*BHOC(CF3)(CHC(CF3)(O)) dissociation to *hfac + *BH on Rh(211), hfac: hexafluoroacetylacetonate; rev-vdW-DF2 (remark: this method missed its lab check; further bonds break past the saddle); activation barrier from the adsorbed reactant 0.70 eV
amorphous SiO2 with 4.1 Si-CH3 groups/nm², C atom (in a molecule with no bond to the surface; bonded to 3 H and C; one of 4 alike) of intact adsorbed Si(OEt)4, coverage 0.69 per nm²; PBEsol ΔSCF on r²SCAN+rVV10 geometries (remark: its lab check passed, but had no case like this; one small patch, and a learned potential made the glass); core-level C 1s binding energy (from the vacuum level of the adsorbate-free surface, calibrated to one measured line) 289.27 eV
HfO2 in the tetragonal P42/nmc phase with 6.25% cerium substitution on the cation sublattice, clamped to the polar phase's (111) plane at -1% biaxial strain, in its own lowest orientation, one quasi-random Hf30Ce2O64 cell; HSE06 on r²SCAN+rVV10 geometries (remark: not checked against measurements; the tetragonal cell is distorted, and is tetragonal only on average); calculated band gap (counting any defect levels) 4.22 eV
ALD surface step CoCl* + H* → Co* + HCl* on the Al/Co-terminated CoAl(110) slab; harmonic transition-state theory on optB88-vdW//rev-vdW-DF2 (remark: the same calculation in rev-vdW-DF2 missed its lab check on barriers; the program warned about an electronic state; no saddle was found on the path); log10 of the forward rate constant in s⁻¹ (200 °C, per site at unit coverages) -7.1; log10 of the forward rate constant in s⁻¹ (300 °C, per site at unit coverages) -3.3; log10 of the forward rate constant in s⁻¹ (400 °C, per site at unit coverages) -0.6
amorphous In-Ga-Zn-O (In:Ga:Zn = 1:1:2), Ga atom (bonded to 4 O; 3.51 Å from the defect) at interstitial H (charge -1; as H on metal; nearest metals Zn at 1.7 Å, Zn at 1.9 Å, In at 2.2 Å, Zn at 2.7 Å and Ga at 3.5 Å); r²SCAN (remark: such values missed their lab check; a learned potential made the glass; usually not the lowest form at this charge); quadrupole coupling C_Q of ⁷¹Ga 16.3 MHz; field-gradient asymmetry η 0.28
an adatom of S on free-standing monolayer SnS (puckered); dielectric-dependent range-separated hybrid r²SCAN (remark: one charge is never the lowest in HSE06 (negative U); such values missed their lab check); transition level above valence band (+1/0) 0.46 eV; transition level below conduction band (+1/0) 2.63 eV; transition level relative to the vacuum level (+1/0) -5.21 eV; transition level above valence band (0/-1) 2.28 eV; transition level below conduction band (0/-1) 0.80 eV; transition level relative to the vacuum level (0/-1) -3.39 eV
gallium zinc oxide (amorphous, 5 Ga per 1 Zn), O atom (of a hydroxyl; neighbours Ga at 1.95 Å (which has 4 O), Ga at 1.99 Å (5 O); H at 0.977 Å; 0.98 Å from the defect) at interstitial H (charge +1; as a hydroxyl; nearest metals Ga at 2.5 Å, Ga at 2.5 Å, Zn at 2.6 Å, Zn at 2.9 Å and Ga at 3.1 Å); r²SCAN (remark: such values missed their lab check; a learned potential made the glass); quadrupole coupling C_Q of ¹⁷O -6.27 MHz; field-gradient asymmetry η 0.82
bare TiN(100), reaction [C4H7O]* + MoO2Cl2 → Cl* + [C4H7O]MoO2Cl* at a full inhibitor layer of butanal (bound by butanal → C4H7O* + ½ H2; 5.6 per nm²), 1.78 nm² cell, gas at 10 Pa; transition-state theory on rev-vdW-DF2//r²SCAN+rVV10 (remark: not checked against measurements; from a constrained structure, not a true saddle; its electronic state is in doubt; the top may be a constrained point on the way into the layer; with estimated vibrations); Arrhenius activation energy of the reaction from the adsorbed state (400 °C) 1.22 eV; log10 of the rate constant of the reaction from the adsorbed state in s⁻¹ (400 °C) 2.8; log10 of the forward rate per site in s⁻¹, ignoring the reverse reaction (400 °C) -6.7
indium gallium oxide (amorphous, 1 In per 5 Ga), In atom (with a share of the trapped electrons; neighbours O at 2.19, 2.24, 2.25 and 2.55 Å; nearest metal Ga at 2.64 Å; 3.01 Å from the defect) at interstitial H (charge -1; as a hydroxyl; nearest metals Ga at 2.5 Å, In at 2.5 Å, Ga at 2.5 Å, Ga at 2.8 Å and In at 2.9 Å); LAK ΔSCF on r²SCAN geometries (remark: not checked against measurements; a learned potential made the glass; metals trap two of the electrons, and in HSE06 such forms are almost never as stable as charge +1; without the cell's charged background, about 0.2 eV higher per unit of positive charge); core-level In 3d binding-energy shift (relative to its element's mean in the defect-free film) -0.41 eV
MeCpH adsorbed on Ir(211), MeCpH: 1-methylcyclopentadiene; rev-vdW-DF2 (remark: this method missed its lab check on binding energies); harmonic free energy of adsorption at 10 Pa (200 °C) -1.93 eV; harmonic free energy of adsorption at 10 Pa (300 °C) -1.63 eV; harmonic free energy of adsorption at 10 Pa (400 °C) -1.34 eV
an N vacancy near the interface of Si2N2O on Si(001), 1.4 Å into the amorphous Si2N2O from interface 1, total charge +2, reaction: H in the N vacancy → the vacancy + H on a nearby anion; r²SCAN + transition-state theory with a kT/h prefactor (remark: one path at one site in one model; not checked against measurements); log10 of the zero-point-corrected forward rate per second (at 125 °C) -4.7; log10 of the zero-point-corrected forward rate per second (at 400 °C) 2.7
a-InGaZnO4 model prepared by cooling at 270 K/ps, In atom (bonded to 6 O; 2.74 Å from the defect) at interstitial H (charge +1; as a hydroxyl; nearest metals Ga at 2.4 Å, Zn at 2.6 Å, Ga at 2.6 Å, In at 2.7 Å and In at 2.7 Å); r²SCAN (remark: such values missed their lab check, which had only other elements; a learned potential made the glass); quadrupole coupling C_Q of ¹¹⁵In -148 MHz; field-gradient asymmetry η 0.83
Mn_5 cluster on 1L-MoS2, lowest form found, unreacted with the surface; rev-vdW-DF2 (remark: the same calculation in r2SCAN+rVV10 missed its lab check); binding energy per atom against isolated adatoms (positive if bound) 1.10 eV; binding energy per atom against free atoms (positive if bound) 2.08 eV
rutile GeO2 (space group P42/mnm), nickel-for-germanium substitution, in its lowest form at each charge; HSE06 (remark: the supercell may bias an open shell's anisotropy; not checked against measurements); slope of the formation energy with tensile biaxial strain in the (001) plane (charge -1, Fermi level at the valence band top) -88 meV/%; slope of the formation energy with tensile strain under uniaxial stress along [100] (charge -1, Fermi level at the valence band top) -24 meV/%
the reaction CH3NHCH* → CH3NHC* + H* on Ru(0001); optB88-vdW//rev-vdW-DF2 (remark: not checked against measurements); reaction energy (each species adsorbed separately) -0.53 eV
B-substituted wurtzite Ga0.75Sc0.25N (4.17% cation-site substitution), stress-free, one quasi-random Ga34Sc12B2N48 cell, uniform polarization reversal through the layered hexagonal structure; LDA (remark: the same calculation in r2SCAN+rVV10 missed its lab check; real films switch at far lower fields); intrinsic coercive field from the path's steepest slope (forward) 22.5 MV/cm; intrinsic coercive field from the path's steepest slope (backward) 22.7 MV/cm
isolated neutral Ru–In diatomic system, lowest electronic state found, the interaction energy over the bare nuclei's repulsion; scalar-relativistic r²SCAN (remark: not checked against measurements); screening function (0.8 Å apart) 0.0153; screening function (0.9 Å apart) 0.0106; screening function (1 Å apart) 0.00752; screening function (1.1 Å apart) 0.00540; screening function (1.2 Å apart) 0.00386; screening function (1.3 Å apart) 0.00274
Si0.5Ge0.5(100)-(2×1), with one H on each dimer atom, after replacing 1.6 H per nm² by I, reaction H(surface) + HI(g) → I(surface) + H2(g), 1.23 nm² cell; RPBE//r²SCAN+rVV10 (remark: r2SCAN+rVV10 missed its lab check on metals; one random arrangement of the alloy); mean reaction energy (from zero up to this coverage) -0.76 eV; mean reaction energy (from 0.8 per nm² up to this coverage) -0.75 eV
cubic Laves phase CaAl2, r2SCAN structure; PBEsol; product ρλ of resistivity and mean free path (constant mean free path) 11.4 ×10⁻¹⁶ Ω m²
TiO2 (anatase, 8 f.u.) with Ti partially replaced by 1 Y and 1 V, lowest arrangement found, stress-free; r²SCAN+rVV10 (remark: this method missed its lab check; functionals give different forms of the rutile cell; these methods wrongly put other TiO2 phases below rutile); energy relative to the rutile phase -9.2 meV per formula unit
gaseous Ta(NtBu)(NMe2)2, name: (tert-butylimido)bis(dimethylamido)tantalum; ωB97M-V//ωB97X-D3(BJ) (remark: not checked against measurements); vertical ionization energy 6.43 eV; adiabatic ionization energy 5.95 eV; vertical electron affinity 0.44 eV; adiabatic electron affinity 0.52 eV; anion vertical detachment energy 0.54 eV
Si-N cleavage reaction in the SiN_x wet etch by aqueous HF (model cluster Si(NH2)2F-NHSiH3), 6 further explicit waters, etchant at 1 mol/L, associative path; ωB97M-V/SMD//B3LYP-D4 (remark: this method missed its lab check); Gibbs energy of the reactant complex relative to the separated reactants (25 °C) 12.3 kJ/mol; Gibbs energy of the first transition state relative to the separated reactants (Si-F forms, 25 °C) 21.3 kJ/mol; Gibbs energy of the first intermediate relative to the separated reactants (adduct, 25 °C) -40.2 kJ/mol; Gibbs energy of the second transition state relative to the separated reactants (Si-O forms, 25 °C) 7.9 kJ/mol; Gibbs energy of the second intermediate relative to the separated reactants (adduct, 25 °C) -4.7 kJ/mol; Gibbs energy of the third intermediate relative to the separated reactants (adduct, 25 °C) -18.2 kJ/mol
interface-adjacent O vacancy for o-Hf0.5Zr0.5O2(100) on a-SiO2, 0.7 Å into the orthorhombic Hf0.5Zr0.5O2 from interface 1, total charge 0, reaction: the O vacancy + H2 → 2 H on its cations; HSE06 (remark: one path at one site in one model; the start was held apart, and is no minimum; the H2 is bound to the site; not checked against measurements); energy of the initial state relative to the neutral site alone and H2 in the gas 0.74 eV
interstitial N at the Σ5 (210)[001] symmetric tilt grain boundary in CsCl-type RuAl, 0.84 solute atoms per nm²; LAK + Landauer transport (remark: the same calculation in r2SCAN missed its lab check on pure metals' clean boundaries; may not be converged); specific resistance added to the clean boundary's 0.29 fΩ m²; specific resistance 2.24 fΩ m²; mean electron reflection probability 74.8 %; Landauer conductance per area 0.3345 ×10¹⁵ S/m²